First-principles data

compound & symmetry & system & method & remark & result \\
\hline
TiN & Fm-3m & Ag migration by the interstitial mechanism & RPBE on r²SCAN geometries & not checked against measurements & migration barrier in all three dimensions 0.57 eV; dissolution energy of Ag at the rate-limiting saddle point (reference: bulk silver) 12.54 eV \\
HfAl & Cmcm, no. 63 & Hf self-interstitial & RPBE & the same calculation in r2SCAN missed its lab check on diffusion in compounds; its lowest form is Hf on Al's site plus Al interstitial & migration barrier along the a axis 1.47 eV; activation energy for diffusion along a (formation + migration), stoichiometric crystal at 300 °C 5.18 eV; transition-state energy for migration along the a axis, referenced to the unreconstructed defect 1.10 eV; Em along c 1.39 eV; activation energy for diffusion along c (formation + migration), stoichiometric crystal at 300 °C 5.10 eV; c-direction migration barrier Em (reference: lowest metastable intermediate on the path) 1.01 eV \\
zincblende SiGe & F-43m, no. 216 & B diffusing interstitially, an ordered alloy, path: the lowest for long-range travel, charge +1 & DFT-PBEsol & not checked against measurements & diffusion energy barrier 0.47 eV \\
4H-SiC & P63mc & Ge migration by the interstitial mechanism, path: the lowest for long-range travel within one plane, charge 0 & DFT-r2SCAN & not checked against measurements & diffusion energy barrier 1.88 eV \\
alpha-quartz germanium oxide & - & Cu diffusing interstitially, path: the lowest for long-range travel along one line, charge +1 & DFT-HSE06 & not checked against measurements & diffusion energy barrier 0.14 eV; activation volume for migration (positive when the barrier increases with pressure) 1.1 Å3; rate of change of the diffusion barrier with equibiaxial tensile strain in the (001) plane -8 meV/%; min. dE_m/dε over orientations (uniaxial stress ∥ [100], tensile ε > 0) -20 meV/%; maximum strain derivative of the migration barrier over orientations, uniaxial stress along [100] (tensile strain positive) 5 meV/% \\
WC & P-6m2 & Mn migration by the vacancy mechanism, on W's site, paired with a vacancy of W & optB86b-vdW on r²SCAN geometries & not checked against measurements; activation energies built on it missed their lab check & Em in the (001) plane 3.84 eV; upper bound on the migration barrier for three-dimensional diffusion 4.15 eV; E_saddle,max (solute hops) − E_min (solute–vacancy pair) 3.00 eV \\
metallic rhodium & Fm-3m, no. 225 & single vacancy & RPBE & the same calculation in r2SCAN missed its lab check on diffusion in compounds, but not in pure metals & diffusion energy barrier 1.75 eV; activation energy of diffusion, formation plus migration 3.43 eV \\
Re & P63/mmc & Cu migration by the vacancy mechanism, on Re's site, paired with a vacancy of Re & RPBE on r²SCAN geometries & not checked against measurements & migration barrier in all three dimensions 1.66 eV; E_saddle,max (solute hops) − E_min (solute–vacancy pair) 1.47 eV; Eb(solute–vacancy), with Eb > 0 for attraction 0.09 eV \\
Sc vacancy defect on the CrB-type ScSi(001) surface terminated by both Sc and Si atoms & - & ideal, unreconstructed surface & DFT-r2SCAN & this method missed its lab check on pure metals' adatoms; a lower path may exist & migration barrier along [100] 1.57 eV; Q∥ (E_f + Em) for diffusion parallel to [100], stoichiometric crystal at 300 °C 2.72 eV; barrier height for migration crosswise to [100] 2.81 eV; activation energy Q for diffusion transverse to [100], formation plus migration, at exact stoichiometry and 300 °C 3.96 eV \\
diffusion of the Si vacancy along the coincidence interface of Si-terminated CoSi2(111) with Si-terminated 3C-SiC(111) & - & matched at 9:13 surface cells, rotated by 13.9°, SiC strained by 1.5% and 1.5% & DFT-r2SCAN & this method missed its lab check; an idealized interface & migration barrier along [-101] 1.55 eV; migration barrier along [1-21] 1.55 eV; migration barrier along the easiest direction, referenced to bulk -0.36 eV; migration barrier in the easiest direction minus the bulk's, plus the segregation energy -1.18 eV \\
surface vacancy in fcc Ir(100) & - & in a larger supercell of 175 lattice sites, no surface reconstruction & RPBE & the same calculation in r2SCAN missed its lab check on pure metals' adatoms & migration energy Em 1.27 eV \\
MoSi2 & I4/mmm & Ta migration by the interstitial mechanism & DFT-r2SCAN & not checked against measurements & Em in the (001) plane 1.59 eV; upper bound on the migration barrier for three-dimensional diffusion 3.67 eV; E_int − E_min, with E_int for the true interstitial and E_min for the lowest-energy form, on a host site 0.30 eV; diffusion barrier between interstitial sites, excluding paths that rest on a host atom's site 1.29 eV \\